First-principles data

* Cu2MnSiS3Se [Cm], at 5 GPa: hybrid DFT (HSE06) longest Se–X distance (X = first-shell neighbor) 2.515 Å, volume change -5.815 %
* magnesium manganese fluoride MgMnF6 [P312]: MN12-SX highest spin moment of any atom 3.014 μB
* intermetallic ScPt6Zn [P4/mmm]: hybrid DFT (HSE06) volume 15.2 Å³ per atom
* bismuth oxide Bi3O [P63/mcm]: HSE12s+SOC calculated energy gap 0.00 eV
* γ-Li3PO4: MACE-MPA-0 (machine-learned potential) formation enthalpy -2.54 eV atom⁻¹; vs expt.: Li3PO4 (phase not stated): formation enthalpy = -2095.8 kJ/mol (298.15 K)
* TiCr2Co9 [P4/mmm]: optPBE-vdW (remark: doubtful: it includes the strain energy of another functional's geometry) formation enthalpy -0.08 eV atom⁻¹
* zirconium tin platinum selenide ZrSnPt3Se10 [P3m1], biaxially strained by +0.8% in the (0001) plane: HSE06+D3(BJ) volume 21.3 Å³ per atom
* AlInB8P6Sb4 [Pm], ε_[010] = +2%, uniaxial: PET-OMat-S (machine-learned potential) volume 16.7 Å³ per atom